DFT results

According to ωB97M-V//ωB97X-D3(BJ), gaseous Zr(SiMe3)(OMe)2 (name: dimethoxo(trimethylsilyl)zirconium) (remark: not checked against measurements) has an adiabatic ionization energy (the cation is rearranged) of 5.30 eV.

At the r2SCAN-D4//ωB97X-D3(BJ) level, gaseous Ga(NH2)(NHtBu)2 (name: amidobis(tert-butylamido)gallium) (remark: not checked against measurements) shows an adiabatic ionization energy of 7.34 eV.